Within HSEsol, a sheet of ordered InTe0.5S0.5 (remark: doubtful: it includes the strain energy of another functional's geometry) is found to have an alloy formation energy referenced to the corresponding InTe and InS sheets of 12.81 meV per atom.